W substituting for Nb in Nb3Au (Pm-3n) (1 in 24) was studied in GGA-PBEsol, where its density of states within about 0.4 eV of the Fermi level equals 1.154 states/eV per atom.

A neutral C interstitial in V3Pd2 (I4/mmm) (25-atom cell) was studied in HSE06, where its density of states within about 0.4 eV of the Fermi level equals 0.563 states/eV per atom.

Ca4MgAu (F-43m) was studied in GGA-PBEsol, where its density of states within about 0.4 eV of the Fermi level equals 0.939 states/eV per atom, its shear modulus (Hill average) equals 11.50 GPa, its Young's modulus (Hill average) equals 30.53 GPa, its elastic constant C11 equals 48.47 GPa, its elastic constant C12 equals 19.90 GPa and its elastic constant C44 equals 9.95 GPa.

Within GGA-PBEsol, a Cd<sub>Ti</sub> center in cubic titanium(IV) carbide (1 in 16) is found to have a density of states within about 0.4 eV of the Fermi level of 0.228 states/eV per atom.

Within TASK, a neutral In<sub>i</sub> center in Mg<sub>7</sub>In (C2/m) (32-atom cell) is found to have a density of states within about 0.4 eV of the Fermi level of 0.330 states/eV per atom.

EuIrAl<sub>4</sub>Si<sub>2</sub> (P4/mmm) was studied in r²SCAN, where its density of states within about 0.4 eV of the Fermi level equals 0.446 states/eV per atom, its spin polarisation near the Fermi level equals 49.20 % and its largest spin moment on one atom equals 6.825 μB.

Within HSE06, a neutral V<sub>Ru</sub> center (14-fold site) in Ru<sub>3</sub>PtGa<sub>4</sub> (R-3m) (32-atom cell) is found to have a density of states within about 0.4 eV of the Fermi level of 0.263 states/eV per atom.

Within r2SCAN+SOC, a neutral In vacancy (next to 4 In and 8 Ti) in Ti4AgIn3 (I4/mmm) (32-atom cell) is found to have a density of states within about 0.4 eV of the Fermi level of 1.049 states/eV per atom.